Within PBEsol+SOC, AlIn2P2As (P-3m1) is found to have a DOS near E_F (about ±0.2 eV) of 0.436 states/eV per atom.